First-principles data

a single Al adatom on Ir(100) by r2SCAN+rVV10 → minimum adatom–Ir distance in the ground-state adsorption geometry 2.48 angstrom, adatom height at the lowest-energy site, relative to the outermost atom of the clean surface 1.56 angstrom, q_Bader at the most stable adsorption site 1.68 e, adatom spin moment magnitude (Hirshfeld) at the preferred adsorption site 0.00 Bohr magnetons
the reaction Al(Me-amd)Cl* → Al(Me-amd)* + Cl* on Al/Cu-terminated η2-CuAl(001) (axes b < c < a), Me-amd: N,N'-dimethylacetamidinate by harmonic transition-state theory on r2SCAN+rVV10//rev-vdW-DF2 (remark: the same calculation in rev-vdW-DF2 missed its lab check on barriers) → 200 °C forward rate constant, log10(k/s⁻¹) 0.4, 300 °C forward rate constant, log10(k/s⁻¹) 3.0, 400 °C forward rate constant, log10(k/s⁻¹) 4.8, log10 kb (s⁻¹ per site, unit coverages) at 300 °C 10.8
cassiterite (SnO2), migration of the He interstitial, path: the lowest for long-range travel along one line, charge 0 by HSE06 (remark: not checked against measurements) → Em 0.11 eV, activation volume for migration (positive when the barrier increases with pressure) 0.6 Å3, strain derivative of the migration barrier for biaxial strain in the (001) plane (tensile positive) -15 meV/%, change in migration barrier per unit tensile strain, uniaxial stress along [100] -3 meV/%
tin substituting for zinc near the interface of amorphous Al2O3 on amorphous InGaZn4O7, layer: amorphous InGaZn4O7, distance from interface 2: 2.7 Å, bonded atoms: 4 O by HSE06 (remark: one site in one model; a metastable level; the glass itself may hold the carrier; not converged with the cell's size; this method missed its lab check) → (+1/0) charge transition level above the VBM of amorphous InGaZn4O7 1.52 eV, E_CBM(a-InGaZn4O7) − ε(+1/0) 0.95 eV, (+1/0) charge transition level above the VBM of amorphous Al2O3 1.70 eV, E_CBM(a-Al2O3) − ε(+1/0) 3.74 eV
aqueous species VO(C5H7O2)(H2O)3⁺, distorted octahedral, doublet, ligand bound by 2 carbonyl O; ligand, in any protonation state: acetylacetonate by ωB97M-V/SMD//B3LYP-D4 with no outer waters → highest occupied MO energy -9.284 eV, LUMO eigenvalue (state may have diffuse character) -0.157 eV, ΔE_solv (continuum model) -281.7 kJ/mol, total dipole moment (COM origin) 8.09 D
monoclinic ZrO2, Ca substituting for Zr, charge -1, spin 1/2, about C1 symmetry, nucleus: Zr with 7 O at 2.04 to 2.24 Å, 2.12 Å from the atom with the most spin by PBEsol on HSE06 geometries (remark: this charge is never the stable one) → e²qQ/h (⁹¹Zr) -11.8 MHz, net spin within the atom's Voronoi cell -0.014 electrons
TiO2 in the rutile structure with Ti partially replaced by La and V (1 and 1, respectively, in 16 formula units), most stable configuration found, cell and ions fully relaxed, P1 symmetry, ideal rutile axes (a ≤ b) by LDA (remark: not checked against measurements; the rutile cell is partly reconstructed; the rutile cell can't hold a distortion that may lower it; undoped rutile TiO2 comes out much too soft; includes local shifts around the defects) → polar displacement parallel to a averaged over titanium sites 0.008 angstrom, average Ti polar off-centering along b 0.026 angstrom, mean Ti polar displacement along the c axis 0.020 angstrom
RuSi [Pm-3m], under a constant hydrostatic tension of 2 GPa, in tension along [111], other stresses relaxed, stress and strain counted from the hydrostatic state by r2SCAN (remark: not checked against measurements; in r2SCAN an instability sets in before the peak) → ideal tensile strength σ_ideal at the first Cauchy stress maximum 20.3 GPa, critical engineering strain εc at peak tensile stress 22.5 %
β-Si3N4(0001) with 6.0 F and 6.0 NH per nm², surface Si atom (bonded to 3 N, and to N of the adsorbate; 1.2 Å below the adsorbate-free surface's top heavy atom) beside reacted Zr(NMe2)4 (split into C6H18FN3Zr (with F from the slab, with no bond to the surface) and C2H6N (on Si)), adsorbate coverage of 0.67 per nm² by HSE06 ΔSCF on r2SCAN+rVV10 geometries (remark: its lab check passed, but had no case like this; other products may be lower) → Si 2p3/2 core ionization energy (relative to the vacuum level of the surface with no adsorbate, calibrated using one experimental peak) 106.76 eV, Si 2p3/2 CLS relative to the substrate component -0.09 eV
monoclinic HfO2 [P21/c], Al on Hf's site next to Al on Hf's site, net spin 1 μB at charge +1 and 0 μB at charge 0 by r2SCAN (remark: the same atoms are lower as another defect; from an extrapolated curve; such values missed their lab check) → reorganisation energy λ for q = +1, starting at the q = 0 equilibrium geometry 1.02 eV, Huang–Rhys factor for lattice relaxation after the charge-state change 0 → +1, evaluated in charge state +1 33
Ge(111) covered by 1 ML H (one per top Ge atom), etch step (*Ge)2GeI2 → the surface without it + GeI2(g) (GeI2 leaving; once the site has reacted with 1 HI), cell area 1.25 nm² by RPBE//r2SCAN+rVV10 (remark: r2SCAN+rVV10 missed its lab check on desorption; the product is barely a minimum) → product desorption energy -0.38 eV
α-cristobalite SiO2(101) with 4.9 single silanols per nm², reaction O-VO(OiPr)2* → O-VO(OH)(OiPr)* + MeCH=CH2 (alkene elimination; following O-H* + VO(OiPr)3 → O-VO(OiPr)2* + iPrOH; the grafted V is bonded to one O of the surface), 1.63 nm² cell by r2SCAN+rVV10 → transition-state interatomic distance of the O–H bond made in the reaction 1.78 angstrom, d(O–C) at the TS (bond cleaved) 2.71 angstrom, d(C–H) at the TS (bond cleaved) 1.16 angstrom, lower bound on ν‡ (imaginary mode, absolute value) 320 cm-1
aqueous conversion of [Ru(C10H12N2O8)(H2O)]²⁻ (octahedral, singlet, ligand bound by 2 amine N and 3 carboxyl O) to [Ru(C10H12N2O8)]²⁻ (octahedral, singlet, ligand bound by 2 amine N and 4 carboxyl O), balanced by liquid water; ligand, in any protonation state: ethylenediaminetetraacetate by ωB97M-V/SMD//B3LYP-D4 with no outer waters (remark: not checked against measurements) → standard Gibbs energy change at 25 °C -12.3 kJ/mol
SiH3N(CH3)2* on Si-terminated TaSi2(10-12) precovered by CH3* at 7.9 nm⁻², A = 1.53 nm² by rev-vdW-DF2 (remark: this method missed its lab check on clean surfaces; the surface itself rearranges; an adsorbed state may be short-lived; it may split as it lands; the layer has a lower arrangement that the search missed; it binds differently on the clean surface) → E_ads − E_ads(clean surface), positive if weaker 1.18 eV
rhombohedral LaAlO3 [R-3c], F on O's site next to Mg on Al's site, in its lowest form at each charge by DD-r2SCAN (remark: rough, as the host's stress is far from linear; not checked against measurements) → P_min (q = 0), lowest principal value of the elastic dipole tensor Pij (P > 0 for expansion) 7.1 eV, middle principal value of the elastic dipole tensor Pij at q = 0 (positive = expands the crystal) 8.9 eV, elastic dipole tensor, max. principal value (q = 0, > 0 for expansion) 9.6 eV
ZrCp(NMe2)3 adsorbed on W(110), with half a layer of O in threefold hollows (2×1), coverage 0.88 per nm², intact by r2SCAN+rVV10 (remark: at best metastable, as a reacted form is lower in r2SCAN+rVV10) → shortest adsorbate–surface N–W distance 2.38 angstrom, shortest adsorbate–surface Zr–O distance 2.19 angstrom, largest change in Zr–N bond distance upon adsorption 0.315 angstrom, largest change in Zr–C bond distance upon adsorption 0.099 angstrom, largest change in C–N bond distance upon adsorption 0.032 angstrom
first intermediate in the aqueous oxidation of the In-As bond of In(OH)2(H2O)-AsH2 (a cluster model of InAs) by H2O2 with H3O⁺, 3 further explicit waters, etchant at 1 mol/L, its parts already together, multistep oxidation; at this point: with the bond whole and no new group other than water on the metal after the oxidant has split by ωB97M-V/SMD//B3LYP-D4 → In-As Wiberg bond order (bond to the leaving group) 0.49, leaving-arsenic IAO charge 0.76 e
Ta at the coincidence interface of Rh(111) with two sheets of graphene, one solute atom per 0.81 nm², matched at 13:16 surface cells, rotated by 13.9°, graphene strained by -1.6% and -1.6% by RPBE+D4 (remark: not checked against measurements; an idealized interface, with no sites tried inside the graphene; its dispersion energy is unsure; its electronic state is unsure) → E_seg at the most favorable segregation site, relative to a substitutional site in bulk Rh (negative if bound) -0.54 eV
aqueous H2O2/F⁻ oxidation of the Si-C bond in Si(OH)2F-CH3 (a SiCOH low-k cluster model), 3 additional explicit water molecules, 1 M preassociated etchant, stepwise oxidation by DLPNO-CCSD(T)/CBS//B3LYP-D4 plus ωB97M-V/SMD solvation (remark: this method missed its lab check) → activation free energy at 25 °C (largest rise from the reactants or any earlier minimum) 136.4 kJ/mol, log10 of the Eyring rate constant per bond (s⁻¹) at 25 °C and 1 M preassociated etchant -11.1
the gas-phase protolysis TaCl4F + HF → TaCl3F2 + HCl by transition-state theory with Eckart tunneling on ωB97M-V//ωB97X-D3(BJ) (remark: this method missed its lab check on rates; overstated, as the saddle lies below the reactants) → log₁₀ reaction probability per collision (100 °C, high-pressure limit) -2.9, log₁₀ reaction probability per collision (200 °C, high-pressure limit) -3.0, log₁₀ reaction probability per collision (300 °C, high-pressure limit) -3.1, log₁₀ reaction probability per collision (400 °C, high-pressure limit) -3.2
substitutional P on a Mo site at the tetragonal MoSi2(110)/bilayer-graphene coincidence interface, one solute atom per 0.71 nm², matched at 4:13 surface cells, rotated by 13.9°, graphene strained by 2.1% and 1.8% by r2SCAN+rVV10 (remark: not checked against measurements; an idealized interface, with no sites tried inside the graphene) → solute segregation energy to the energetically preferred site from a substitutional site in bulk MoSi2 (negative if bound) -4.29 eV
cubic MgO [Fm-3m, cubic], complex of Li substituting for Mg and a Mg vacancy, charge -1, spin 1, about C2v symmetry, nucleus: O with 5 Mg at 1.99 to 2.06 Å, 3.04 Å from the atom with the most spin, mean of 2 alike by HSE06 → ¹⁷O Fermi contact term -0.93 MHz, ¹⁷O anisotropic HFCC A_aniso (A∥ = A_iso + 2A_aniso) -1.76 MHz, CQ(¹⁷O) 1.21 MHz, η_EFG 0.24, net spin within the atom's Voronoi cell 0.018 electrons, l = 1 component of the spin population in the atom's PAW sphere 0.017 electrons
the reaction CH3CH(CH3)OH* → CH3C(CH3)OH* + H* on Ru(0001) precovered with 2.5 acac per nm², 1.59 nm² cell, acac: acetylacetonate by optB88-vdW//rev-vdW-DF2 (remark: the same calculation in rev-vdW-DF2 missed its lab check on clean surfaces' barriers; the barrier may be too high, as the path starts above the reactants' lowest state; the clean surface's cell may differ in width) → TS energy shift, covered minus clean surface, gas-referenced 0.38 eV
tetragonal AlInP2 [P-4m2, tetragonal], interstitial W atom, each chemical potential set to the energy per atom of the pure element by r2SCAN with HSE06 band edges (remark: a lower state may be missing; not checked against measurements) → formation energy with the Fermi level at midgap 4.79 eV, energetically most favorable charge state, Fermi level halfway between VBM and CBM 1 e
ML ZrS2/ML In2Te3 vdW heterostructure (In2Te3 in the polar α-In2Se3 phase), 2×2 on √3×√3R30° supercell, mismatch taken by the polar layer, difference toward-ZrS2 minus away-from-ZrS2 dipole by r2SCAN+rVV10 (remark: not checked against measurements; rough, as the gap is nearly or fully closed) → area-normalized energy change -0.10 meV/Å², change in electrostatic potential difference (top vacuum minus bottom vacuum) 1.519 V, change in valence band offset (ZrS2 VBM minus polar-layer VBM) -0.508 eV, Δ[E_CBM(ZrS2) − E_CBM(polar layer)] -0.528 eV, Δ[⟨φ⟩(ZrS2 atoms) − ⟨φ⟩(polar-layer atoms)] 0.519 V
TaN [P-6m2], cleavage through a sheet of Re on Ta sites in the (10-10) plane, WC-type structure, 2.95 Re per nm² or 1 per 4 primitive cells of the plane, neutral cell, cut between atomic planes 1.70 Å apart, with N outermost on one side and Ta on the other by r2SCAN (remark: not checked against measurements; r2SCAN probably overstates the clean faces' magnetism; the clean faces are a reconstruction, which may need heat to form) → E_seg per Re atom (bulk → relaxed cleavage surface, negative values weaken cohesion) -1.04 eV, change in relaxed work of separation ΔW_sep/W_sep,0 relative to the pure crystal -11.8 %, relaxed work of separation W_sep (both surfaces combined) 3.68 J/m^2
indium gallium oxide (amorphous, 2 In per 1 Ga), O atom (bonded to 3 In and 1 Ga; 3.95 Å from the defect) at interstitial H (charge -1; as a hydroxyl; nearest metals Ga at 2.4 Å, In at 2.5 Å, In at 2.7 Å, In at 2.9 Å and In at 3.0 Å) by LAK on r2SCAN geometries (remark: such values missed their lab check; a learned potential made the glass; the structure isn't a minimum in HSE06; it may ionize in a larger cell; metals trap two of the electrons, and in HSE06 such forms are almost never as stable as charge +1) → C_Q(¹⁷O) -2.11 MHz
substitutional Ta on the Al site at the Σ3 (111)[1-10] symmetric tilt grain boundary of CsCl-type NiAl, one segregated atom for every 0.57 nm² of boundary by RPBE (remark: not checked against measurements) → solute segregation energy to the energetically preferred site from a substitutional site in bulk NiAl (negative if bound) -0.59 eV
Si0.5Ge0.5(100) with coadsorbed OH (on every dimer Si) and H (on every dimer Ge) in an alternating-side pattern along the row, etch step (*GeH)(*Si)2Si(OH) + HF(g) + H2O(g) → (*Si)2SiF(OH) + *GeH2 + H2O(g) (HF breaking the Si-Ge dimer bond, with H2O as the proton's relay), scission of the 2.47 Å bond at the Si center initially coordinated by one O (1.66 Å), two Si (2.35, 2.36 Å) and one Ge (2.47 Å), 1.22 nm² cell by transition-state theory on r2SCAN+rVV10 (remark: this method missed its lab check on barriers; one random arrangement of the alloy) → log10 of the rate constant in s⁻¹ for reaction from the adsorbed state at 25 °C -2.8, log10 of the rate constant in s⁻¹ for reaction from the adsorbed state at 250 °C 3.0, log10 of the rate constant in s⁻¹ for reaction from the adsorbed state at 600 °C 5.9
wurtzite ZnO, complex of Na substituting for Zn and S substituting for O, charge +1, atom: S with 1 O at 1.73 Å, 2 Zn at 2.29 Å and 1 Na at 2.68 Å, part of the defect by r2SCAN ΔSCF (remark: such values missed their lab check, which had only other elements) → ΔEB(S 2p) relative to S_O (q = 0) 2.00 eV, initial-state contribution to the S 2p core-level shift relative to substitutional S on the O site in charge state 0 2.00 eV, core-hole screening contribution to the S 2p binding-energy shift with respect to substitutional S_O with charge 0 0.00 eV
shorted Al0.86Sc0.14N thin-film capacitor (wurtzite structure, (0001) orientation) with MoN(0001) electrodes terminated by molybdenum, t = 8 cation planes, ordered alloy with the scarcer cation in zigzag chains, MoN (NiAs structure) with in-plane lattice set to the film's, abrupt interfaces, single ferroelectric domain, plane index counted from the interface P is directed away from by r2SCAN+rVV10 (remark: not checked against measurements) → electronic density of states D(EF) in cation layer 7 0.011 per eV per cation, electronic density of states D(EF) in cation layer 8 0.041 per eV per cation
tetragonal TiBaO3 [P4mm, tetragonal], Au substituting for Ba, best-case growth conditions for incorporation, μ_Au = 0 eV and μ_Ba = -5.78 eV with the elemental standard states as zero by r2SCAN with HSE06 band edges (remark: the perfect host is probably unstable at 0 K; not checked against measurements) → formation energy E_f of the defect with charge +1 for a Fermi level at the top of the valence band 0.83 eV, formation energy E_f of the defect with charge 0 for a Fermi level at the top of the valence band 3.03 eV, formation energy E_f of the defect with charge -1 for a Fermi level at the top of the valence band 4.36 eV, formation energy with the Fermi level at midgap 2.48 eV